Task: estimate the HSE06 hybrid DFT result for a (1 0 0)-oriented surface of Al4Fe3 (space group I4/mmm) (film thickness 4.5 Å) (remark: doubtful: the cells may be in different spin or electronic states, so their differences needn't come from the stated change).
Answer: work function 4.00 eV

Q: What does GGA-PBEsol give for the (100) surface of ScZr2Zn5 (space group I4/mmm) (8.9 Å film)?
A: The specific surface energy is 1.62 J/m².

Q: What does DFT-LDA give for a (10-11)-oriented surface of ZrCaO3 (space group R-3) (film thickness 9.2 Å)?
A: The calculated minimum vertical band gap is 3.763 eV.

Task: estimate the HSE06 hybrid DFT result for a neutral vacancy on the Se sublattice in GeSe2 (space group I-42d) (30-atom cell, Ge-rich growth conditions) (remark: doubtful: it includes the strain energy of another functional's geometry).
Answer: formation energy 1.02 eV

Task: estimate the GGA-PBEsol result for InTi4GeC2 (space group P-6m2).
Answer: bulk modulus B 152 GPa

As measured, PtNi (disordered, Fm-3m) has a saturation moment per atom of 0.25 μB (disordered, vibrating sample magnetometer).
Task: estimate the r2SCAN+rVV10 result for PtNi (space group P2/m).
Answer: net magnetization 0.59 Bohr magnetons per atom

Task: estimate the optB86b-vdW result for PbLi2GeSe4 (space group I-42m).
Answer: average electron effective mass 0.34 m₀

Measurements on TiSi2 (Fddd) find a work function of 4 eV (approximate mid-value of reported values).
Q: What does DFT-LDA give for a (11-20)-oriented surface of hexagonal C40 TiSi2 (film thickness 8.6 Å)?
A: The work function is 4.29 eV.